Calculated properties

Formula, Space group, System, Method, Result
NaF3, C2/m, -, r2SCAN meta-GGA, density 2.47 g/cc; energy above the lowest-energy combination of other phases 27 meV atom⁻¹; atomization energy per atom 2.40 eV/atom
LiFe4As4, #99, -, r2SCAN meta-GGA, net magnetization 0.0 μB per atom
Sc3Pt4Al, #194, -, DFT (PBE), density 10.10 g/cc; energy above the lowest-energy combination of other phases 266 meV atom⁻¹; atomization energy per atom 5.65 eV/atom; DOS(EF) 0.76 per eV per atom
RbNiF4, #14, -, r2SCAN+U, formation energy per atom -2.3 eV/atom
Mn3FeSe5, #119, -, r2SCAN meta-GGA, net magnetization 0.0 μB per atom
Li3AgGe, P-6m2, -, r2SCAN+rVV10, net magnetization 0.0 μB per atom
Li2MgI4, #82, -, r2SCAN+rVV10, formation energy per atom -1.3 eV/atom
MgAlF5, #71, start: r²SCAN, G₀W₀@r2SCAN, "smallest direct energy gap from single-shot GW with r²SCAN orbitals and eigenvalues 12.29 eV; energy difference between the lowest direct and fundamental quasiparticle gaps (G₀W₀, r²SCAN starting point) 0.00 eV"